Computed values

[PW6B95-D3(BJ)//ωB97X-D3(BJ)] the gas-phase ligand exchange Ru(CH3)Cp(CO)2 + AlH3 → RuHCp(CO)2 + AlH2(CH3) (remark: not checked against measurements): activation enthalpy ΔH‡ at 298 K for the singlet pathway from isolated reactants = 67.4 kJ/mol
[ωB97M-V//ωB97X-D3(BJ)] gas-phase ion-pair formation e⁻ + MoO2Cl(NEtMe) → MoO2(NEtMe)⁺ + Cl⁻ + e⁻ (remark: not checked against measurements): 0 K thermochemical limit for the reaction = 8.69 eV